Simulation summary

compound, symmetry, case, functional, remark, result
Rb₆OTe₂, Fm3̄m, constrained to the Cs₆OTe₂ lattice, N12, -, calculated band gap 1.09 eV
Sn₂PtSrSi, I4mm, -, HSE12s, -, "near-Fermi-level density of states (DOS, window half-width ≈ 0.2 eV) 0.222 states/eV per atom"
SnSrF₆, Fm3̄m, -, PET-MAD-S 1.6 (machine-learned potential), -, mean atomic volume 21.0 Å³ per atom
GaBiF₆, R3̄, under biaxial strain of +0.5% in the (112̄0) plane, DFT (PBEsol), -, strain energy per atom 0.131 meV per atom; direction-averaged in-plane stress σ_ip (positive for tension) 0.273 GPa
GaInTe₃, Cmc2₁, -, PET-MAD-S 1.6+D3(BJ) (machine-learned potential), without LO-TO splitting, maximum zone-center phonon frequency (no LO-TO splitting) 228 1/cm
Ti₃Hf, P4/mmm, -, PET-OMAD-S (machine-learned potential), -, mean atomic volume 17.9 Å³ per atom
Zr₄CO₃, Pm3̄m, -, r2SCAN meta-GGA, -, mean atomic volume 12.2 Å³ per atom
GaAl₂Zr, I4/mmm, -, MS2, -, "near-Fermi-level density of states (DOS, window half-width ≈ 0.2 eV) 0.306 states/eV per atom; Fermi velocity averaged over the Fermi surface 6.824 10⁵ m/s"
In4AlSb5, Imm2, -, r2SCAN meta-GGA, -, "min. optical phonon freq. at Γ (imag. as negative) 37.97 1/cm; lattice thermal conductivity (κ_xx + κ_yy + κ_zz)/3 at 300 K 10.55 W/(m K); mean phonon thermal conductivity κ_ph at 300 K, excluding phonon-isotope scattering 10.60 W/(m K)"
Sn₄Fe₂RuIrSr₂, C222, -, PBEsol+DMFT, -, largest paramagnetic-state d-shell local moment at long times 1.828 Bohr magnetons; max. instantaneous d moment 2.327 Bohr magnetons; quasiparticle mass enhancement 1/Z 3.299
Hf₃Si₅, P6̄2m, -, DFT (PBEsol), -, "near-Fermi-level density of states (DOS, window half-width ≈ 0.2 eV) 0.486 states/eV per atom"
hafnium(IV) telluride, P6₃mc, constrained to the TiTe₂ lattice, r2SCAN meta-GGA, -, "near-Fermi-level density of states (DOS, window half-width ≈ 0.2 eV) 0.291 states/eV per atom"
TaNbN2, Fmmm, -, r2SCAN+SOC, -, "near-Fermi-level density of states (DOS, window half-width ≈ 0.4 eV) 0.615 states/eV per atom"
CuCNSe, R3m, -, TASK, -, electron effective mass 1.24 m0
TaPtAl, F-43m, -1.2% uniaxial strain along [110], mBEEF, -, calculated direct band gap 0.373 eV
AgCa₂SrN, P4/mmm, -, HSE06 hybrid DFT, doubtful: it includes the strain energy of another functional's geometry, E_form -0.44 eV/atom
V6PtNi, Pm-3, -, HSE06 hybrid DFT, -, "near-Fermi-level density of states (DOS, window half-width ≈ 0.2 eV) 0.901 states/eV per atom"
Fe₂BC, Amm2, -, WC, -, net magnetization 0.57 Bohr magnetons per atom
RbNaMg2Sb2, P4mm, -, TPSS, -, E_form -0.56 eV/atom
caesium hexafluoroosmate(V), R3̄, uniaxially strained by +3% along [11̄00], r2SCAN meta-GGA, doubtful: two programs disagree under PBEsol, mean atomic volume 18.1 Å³ per atom
Al₂TaTi₅C₄, P3m1, -, r2SCAN meta-GGA, -, mean atomic volume 12.7 Å³ per atom
Al₂Cu₄TiHf, P6̄m2, -, r2SCAN meta-GGA, -, electrical resistivity at 300 K 28.1 uOhm cm
SnScBa₂O₆, Fm3̄m, -, DFT-LDA, -, mean atomic volume 13.8 Å³ per atom
cadmium metaniobate, C2/m, -, WC, doubtful: it includes the strain energy of another functional's geometry, E_form -2.41 eV/atom
SnGaSb, P3̄m1, -, SevenNet-l3i5 (machine-learned potential), -, min. optical phonon freq. at Γ (imag. as negative) 21.09 1/cm
L12 Ir₃V, -, P = 9 GPa, r2SCAN meta-GGA, without LO-TO splitting, maximum zone-center phonon frequency (no LO-TO splitting) 194 1/cm
PdPtTi₆, Pm3̄, -, EAM (force field), -, Voigt–Reuss–Hill shear modulus 26.31 GPa; Young's modulus (Voigt–Reuss–Hill average) 73.86 GPa; second-order elastic constant C11 235.3 GPa; second-order elastic constant C12 73.94 GPa; second-order elastic constant C44 9.48 GPa; ν_H 0.404
Pb3CdS2Se2, R-3m, -, MACE-MPA-0 (machine-learned potential), -, Voigt–Reuss–Hill shear modulus 14.59 GPa; Young's modulus (Voigt–Reuss–Hill average) 39.95 GPa; second-order elastic constant C11 63.00 GPa; second-order elastic constant C12 46.30 GPa; second-order elastic constant C13 40.93 GPa; second-order elastic constant C33 74.88 GPa
Mn₂Au₃, I4/mmm, -, DFT (PBEsol), not the ground state, min. optical phonon freq. at Γ (imag. as negative) 72.44 1/cm
Ti₂ScKO₆, Imm2, -, DFT (PBEsol), doubtful, electron effective mass 1.30 m0
Cu₂NaPSe₃S, Cm, -, DFT (PBEsol), -, isotropic aggregate V_P 4.067 km/s; aggregate shear-wave velocity V_S 1.999 km/s; elastic-constant Debye temperature T_D 243.0 K
I₂Br, C2, -, vdW-DF-C09, -, mean atomic volume 36.5 Å³ per atom